Relaxed structures from a DFT study of an ordered monolayer of the sulfonic acid C6H6O3S (R-SO3H → RSO3* + ½ H2, R = phenyl) on bare Au(111)

They can include metastable forms, forms that only their symmetry keeps from distorting, and reference structures, such as a clean host or a free molecule. Many lattices were held, and may come from another functional. Learned potentials proposed many of the starting structures, and made any amorphous part.

A slab (24 Au, 12 C, 10 H, 6 O and 2 S atoms), relaxed in rev-vdW-DF2 with the first 12 atoms held:
54
Lattice="-4.3491 7.5328 0 -4.3491 -2.5109 0 0 0 36" pbc="T T F"
Au -4.349 -0.837 1
Au -1.45 -0.837 1
Au -5.799 1.674 1
Au -2.899 1.674 1
Au -7.248 4.185 1
Au -4.349 4.185 1
Au -2.899 -1.674 3.367
Au -4.349 0.837 3.367
Au -1.45 0.837 3.367
Au -5.799 3.348 3.367
Au -2.899 3.348 3.367
Au -4.349 5.859 3.367
Au -4.346 -2.509 5.757
Au -2.896 0.001 5.758
Au -7.245 2.508 5.764
Au -4.348 2.515 5.763
Au -1.451 2.512 5.76
Au -5.797 5.019 5.759
Au -4.336 -0.857 8.111
Au -1.456 -0.824 8.108
Au -5.804 1.688 8.123
Au -2.865 1.69 8.113
Au -7.214 4.199 8.113
Au -4.336 4.166 8.125
O -3.094 1.557 10.449
O -4.332 -0.59 10.473
O -5.568 1.554 10.473
O -7.45 4.074 10.452
O -4.339 4.444 10.483
O -5.579 6.587 10.459
S -4.325 0.838 10.856
S -4.341 5.881 10.856
C -4.307 0.864 12.628
C -4.325 5.904 12.629
H -3.525 2.878 12.684
H -6.542 3.045 12.708
H -5.086 -1.142 12.792
H -6.45 6.256 12.771
C -4.749 -0.256 13.335
C -3.871 2.025 13.275
C -7.458 3.192 13.288
C -5.52 6.106 13.323
C -4.748 -0.209 14.731
C -3.878 2.055 14.669
C -7.445 3.204 14.683
C -5.488 6.117 14.72
H -3.533 2.954 15.186
H -6.499 3.058 15.209
H -5.093 -1.08 15.294
H -6.417 6.278 15.273
C -4.315 0.941 15.395
C -4.281 5.924 15.397
H -4.316 0.971 16.488
H -4.261 5.94 16.49

A slab (24 Au, 12 C, 10 H, 6 O and 2 S atoms), relaxed in rev-vdW-DF2 with the first 12 atoms held:
54
Lattice="-4.3491 7.5328 0 -4.3491 -2.5109 0 0 0 36" pbc="T T F"
Au -4.349 -0.837 1
Au -1.45 -0.837 1
Au -5.799 1.674 1
Au -2.899 1.674 1
Au -7.248 4.185 1
Au -4.349 4.185 1
Au -2.899 -1.674 3.367
Au -4.349 0.837 3.367
Au -1.45 0.837 3.367
Au -5.799 3.348 3.367
Au -2.899 3.348 3.367
Au -4.349 5.859 3.367
Au -4.339 -2.499 5.759
Au -5.788 0.007 5.76
Au -2.897 0.006 5.751
Au -4.343 2.519 5.759
Au -5.792 5.026 5.758
Au -2.903 5.024 5.76
Au -5.773 1.673 8.093
Au -2.884 1.712 8.1
Au -7.24 4.22 8.106
Au -5.763 6.704 8.084
Au -4.337 -0.821 8.154
Au -4.319 4.211 8.155
O -1.504 -0.644 10.376
O -2.724 1.515 10.401
O -5.906 1.835 10.389
O -7.164 3.973 10.413
O -3.961 -0.605 10.662
O -4.705 3.984 10.651
S -2.689 0.102 10.87
S -5.953 3.238 10.874
H -0.279 -0.06 12.426
H -2.654 3.597 12.462
C -2.411 0.238 12.618
C -6.191 3.082 12.626
H -4.505 0.563 13.027
H -5.418 5.06 13.006
C -1.11 0.12 13.115
C -6.738 1.902 13.14
C -5.852 4.16 13.444
C -3.502 0.487 13.451
C -0.911 0.239 14.492
C -2.58 4.317 14.52
C -3.286 0.613 14.824
C -6.06 4.052 14.82
H -4.25 -2.369 14.895
H -3 3.4 14.937
C -1.994 0.485 15.342
C -6.594 2.876 15.356
H -4.136 0.804 15.484
H -5.793 4.89 15.468
H -1.827 0.58 16.419
H -6.752 2.792 16.435

A slab (24 Au, 12 C, 10 H, 6 O and 2 S atoms), relaxed in rev-vdW-DF2 with the first 12 atoms held:
54
Lattice="5.7987 5.0219 0 -2.8994 5.0219 0 0 0 36" pbc="T T F"
Au 0 1.674 1
Au -1.45 4.185 1
Au 1.45 4.185 1
Au 4.349 4.185 1
Au 0 6.696 1
Au 2.899 6.696 1
Au 0 3.348 3.367
Au 2.899 3.348 3.367
Au -1.45 5.859 3.367
Au 1.45 5.859 3.367
Au 4.349 5.859 3.367
Au 2.899 8.37 3.367
Au -0.005 0.013 5.745
Au -1.458 2.526 5.76
Au 1.449 2.53 5.756
Au -0.008 5.043 5.752
Au 2.902 5.043 5.754
Au 1.448 7.55 5.762
Au 0.007 1.711 8.091
Au -1.421 4.211 8.107
Au 1.463 4.207 8.092
Au 4.343 4.199 8.12
Au -0.007 6.737 8.126
Au 2.925 6.739 8.135
O 0.055 1.456 10.398
O 1.417 4.421 10.382
O -1.644 4.3 10.463
O 4.594 4.348 10.51
O 2.687 6.539 10.512
O 0.221 6.598 10.531
S 0.046 0.043 10.848
S 1.436 5.829 10.866
H 3.145 4.3 12.519
C 0.09 0.136 12.618
H -0.125 2.283 12.646
C 1.463 5.649 12.629
H 3.219 8.039 12.807
H -0.227 6.945 12.95
C -0.032 1.376 13.25
C 2.442 4.816 13.179
C 3.128 8.99 13.339
C 0.531 6.317 13.421
C -0.014 1.417 14.646
C 2.49 4.666 14.564
C 3.14 9.05 14.732
C 0.59 6.151 14.807
H 3.256 4.029 15.008
H -0.093 2.383 15.152
H 3.236 8.125 15.307
C 0.12 0.238 15.384
C 1.567 5.333 15.377
H -0.142 6.658 15.439
H 0.133 0.278 16.476
H 1.609 5.211 16.463

A slab (28 Au, 12 C, 10 H, 6 O and 2 S atoms), relaxed in rev-vdW-DF2 with the first 14 atoms held:
58
Lattice="-2.8994 10.0437 0 -4.3491 -2.5109 0 0 0 36" pbc="T T F"
Au -4.349 -0.837 1
Au -1.45 -0.837 1
Au -2.899 1.674 1
Au -4.349 4.185 1
Au -1.45 4.185 1
Au -5.799 6.696 1
Au -2.899 6.696 1
Au -2.899 -1.674 3.367
Au -4.349 0.837 3.367
Au -1.45 0.837 3.367
Au -5.799 3.348 3.367
Au -2.899 3.348 3.367
Au -4.349 5.859 3.367
Au -2.899 8.37 3.367
Au -1.447 2.54 5.746
Au -4.342 2.561 5.737
Au -2.914 5.08 5.745
Au -4.353 -2.472 5.783
Au -2.904 0.04 5.761
Au -5.809 5.068 5.76
Au -4.36 7.58 5.781
Au -1.452 -0.756 8.148
Au -4.393 -0.732 8.135
Au -2.915 1.799 8.12
Au -4.331 4.258 8.113
Au -1.449 4.279 8.106
Au -2.917 6.754 8.132
Au -5.816 6.802 8.153
O -4.183 -0.578 10.5
O -1.712 -0.602 10.507
O -2.934 1.556 10.496
O -4.527 4.328 10.492
O -5.791 6.462 10.507
O -2.651 6.815 10.495
S -2.943 0.131 10.895
S -5.768 5.029 10.892
H -3.6 -1.935 12.749
C -2.956 0.128 12.668
C -5.776 5.017 12.665
H -2.318 2.182 12.804
H -3.679 4.54 12.795
H -3.537 7.996 12.753
C -3.32 -1.05 13.328
C -2.628 7.798 13.329
C -2.599 1.286 13.361
C -4.594 4.744 13.355
C -3.332 -1.056 14.723
C -2.636 7.788 14.723
C -2.62 1.263 14.756
C -4.621 4.735 14.75
H -3.625 -1.967 15.25
H -2.345 2.161 15.314
H -3.704 4.52 15.304
H -3.571 7.986 15.254
C -2.987 0.098 15.435
C -5.811 4.998 15.432
H -3.008 0.09 16.528
H -5.827 4.981 16.525

A slab (28 Au, 12 C, 10 H, 6 O and 2 S atoms), relaxed in rev-vdW-DF2 with the first 14 atoms held:
58
Lattice="-2.8994 10.0437 0 -4.3491 -2.5109 0 0 0 36" pbc="T T F"
Au -4.349 -0.837 1
Au -1.45 -0.837 1
Au -2.899 1.674 1
Au -4.349 4.185 1
Au -1.45 4.185 1
Au -5.799 6.696 1
Au -2.899 6.696 1
Au -2.899 -1.674 3.367
Au -4.349 0.837 3.367
Au -1.45 0.837 3.367
Au -5.799 3.348 3.367
Au -2.899 3.348 3.367
Au -4.349 5.859 3.367
Au -2.899 8.37 3.367
Au -1.445 2.543 5.745
Au -4.34 2.561 5.738
Au -2.917 5.079 5.741
Au -4.345 -2.464 5.779
Au -2.905 0.041 5.758
Au -5.816 5.064 5.766
Au -4.354 7.582 5.776
Au -1.449 -0.756 8.123
Au -2.912 1.795 8.107
Au -4.354 4.248 8.105
Au -1.458 4.275 8.105
Au -5.829 6.806 8.138
Au -4.38 -0.718 8.169
Au -2.89 6.764 8.157
O -1.569 -0.521 10.444
O -2.776 1.651 10.412
O -5.651 6.531 10.441
O -4.421 4.374 10.456
O -3.186 6.51 10.613
O -4.028 -0.452 10.71
S -2.749 0.247 10.914
S -4.443 5.79 10.898
H -0.365 0.108 12.5
C -2.493 0.443 12.658
H -5.326 3.688 12.655
C -4.625 5.727 12.661
H -3.956 7.767 12.884
H -4.587 0.829 13.031
C -1.198 0.333 13.172
C -5.099 4.563 13.268
C -4.333 6.879 13.395
C -3.587 0.76 13.467
C -1.004 0.532 14.54
C -5.279 4.56 14.652
C -3.373 0.965 14.83
C -4.524 6.861 14.776
H -4.346 -2.065 14.954
H -5.658 3.66 15.143
C -2.087 0.849 15.365
C -4.995 5.703 15.404
H -4.296 7.757 15.36
H -4.22 1.206 15.478
H -1.927 1.009 16.435
H -5.141 5.692 16.487

A slab (28 Au, 12 C, 10 H, 6 O and 2 S atoms), relaxed in rev-vdW-DF2 with the first 14 atoms held:
58
Lattice="-2.8994 10.0437 0 -4.3491 -2.5109 0 0 0 36" pbc="T T F"
Au -4.349 -0.837 1
Au -1.45 -0.837 1
Au -2.899 1.674 1
Au -4.349 4.185 1
Au -1.45 4.185 1
Au -5.799 6.696 1
Au -2.899 6.696 1
Au -2.899 -1.674 3.367
Au -4.349 0.837 3.367
Au -1.45 0.837 3.367
Au -5.799 3.348 3.367
Au -2.899 3.348 3.367
Au -4.349 5.859 3.367
Au -2.899 8.37 3.367
Au -4.361 -2.456 5.738
Au -5.799 5.044 5.745
Au -4.34 7.574 5.735
Au -2.911 0.046 5.76
Au -4.35 2.549 5.779
Au -1.453 2.553 5.79
Au -2.909 5.053 5.767
Au -4.368 -0.78 8.141
Au -1.436 -0.766 8.082
Au -1.462 4.25 8.141
Au -5.802 6.768 8.094
Au -2.927 6.798 8.12
Au -2.928 1.782 8.173
Au -4.363 4.292 8.165
O -1.552 -0.744 10.399
O -4.021 -0.767 10.468
O -1.583 4.512 10.479
O -2.835 6.656 10.466
O -2.813 1.385 10.603
O -4.725 4.156 10.653
S -2.78 -0.062 10.886
S -5.97 3.413 10.923
H -4.379 8.02 12.515
C -2.725 -0.264 12.646
H -2.507 3.806 12.641
C -1.805 5.846 12.687
H -3.958 1.471 12.999
H -5.482 5.374 12.953
C -4.934 8.688 13.178
C -2.281 4.67 13.272
C -5.851 4.47 13.445
C -3.429 0.631 13.453
C -4.962 8.492 14.56
C -2.444 4.633 14.658
C -3.448 0.419 14.832
C -6.021 4.416 14.828
H -4.417 7.65 14.992
H -2.809 3.718 15.131
C -2.769 -0.671 15.383
H -5.787 5.295 15.433
C -2.14 5.756 15.433
H -4.005 1.105 15.474
H -2.787 -0.833 16.464
H -2.269 5.719 16.518

A slab (16 Au, 6 C, 5 H, 3 O and 1 S atoms), relaxed in rev-vdW-DF2 with the first 8 atoms held:
31
Lattice="5.7987 0 0 2.8994 5.0219 0 0 0 36" pbc="T T F"
Au 2.899 1.674 1
Au 5.799 1.674 1
Au 4.349 4.185 1
Au 7.248 4.185 1
Au 1.45 0.837 3.367
Au 4.349 0.837 3.367
Au 2.899 3.348 3.367
Au 5.799 3.348 3.367
Au 5.798 0.001 5.735
Au 4.348 2.518 5.732
Au 7.244 2.512 5.73
Au 5.801 5.018 5.735
Au 2.896 1.675 8.089
Au 5.796 1.694 8.087
Au 4.359 4.178 8.111
Au 7.234 4.178 8.105
O 5.687 1.456 10.46
O 7.501 4.249 10.491
O 4.166 4.421 10.502
S 5.782 0.039 10.881
C 5.763 0.07 12.655
H 5.763 2.226 12.75
H 2.856 2.932 12.788
C 5.755 1.296 13.323
C 2.853 3.874 13.342
C 5.736 1.295 14.72
C 2.835 3.891 14.735
H 5.729 2.247 15.256
H 2.828 2.946 15.284
C 5.726 0.088 15.424
H 5.709 0.095 16.516

A slab (16 Au, 6 C, 5 H, 3 O and 1 S atoms), relaxed in rev-vdW-DF2 with the first 8 atoms held:
31
Lattice="-2.8994 5.0219 0 -4.3491 -2.5109 0 0 0 36" pbc="T T F"
Au -4.349 -0.837 1
Au -1.45 -0.837 1
Au -5.799 1.674 1
Au -2.899 1.674 1
Au -2.899 -1.674 3.367
Au -4.349 0.837 3.367
Au -1.45 0.837 3.367
Au -2.899 3.348 3.367
Au -5.79 0.007 5.742
Au -2.896 -0.01 5.747
Au -4.358 2.518 5.753
Au -2.903 5.019 5.761
Au -4.339 -0.804 8.108
Au -5.767 1.664 8.128
Au -2.881 1.683 8.1
Au -4.356 4.177 8.123
O -4.36 -1.06 10.481
O -1.252 -0.689 10.511
O -6.033 1.8 10.492
S -4.359 -2.483 10.89
C -4.342 -2.473 12.665
H -3.873 -0.373 12.779
H -3.37 2.953 12.776
C -4.065 -1.286 13.345
C -3.145 3.862 13.341
C -4.045 -1.303 14.742
C -3.122 3.862 14.734
H -3.825 -0.383 15.288
H -3.327 2.937 15.277
C -7.198 2.532 15.434
H -7.186 2.526 16.527

A slab (16 Au, 6 C, 5 H, 3 O and 1 S atoms), relaxed in rev-vdW-DF2 with the first 8 atoms held:
31
Lattice="-2.8994 5.0219 0 -4.3491 -2.5109 0 0 0 36" pbc="T T F"
Au -4.349 -0.837 1
Au -1.45 -0.837 1
Au -5.799 1.674 1
Au -2.899 1.674 1
Au -2.899 -1.674 3.367
Au -4.349 0.837 3.367
Au -1.45 0.837 3.367
Au -2.899 3.348 3.367
Au -5.79 0.004 5.742
Au -2.897 -0.013 5.752
Au -4.357 2.516 5.751
Au -2.905 5.017 5.761
Au -4.344 -0.812 8.117
Au -5.771 1.657 8.116
Au -2.886 1.676 8.102
Au -4.363 4.172 8.128
O -4.367 -1.092 10.494
O -6.001 1.791 10.464
O -4.118 4.279 10.528
S -7.233 2.504 10.891
C -7.167 2.492 12.663
H -3.748 -0.441 12.787
H -3.336 2.906 12.759
C -3.935 -1.36 13.347
C -3.067 3.799 13.329
C -3.851 -1.402 14.74
C -2.979 3.774 14.719
H -3.583 -0.498 15.292
H -3.178 2.843 15.256
C -6.995 2.426 15.424
H -6.93 2.4 16.514
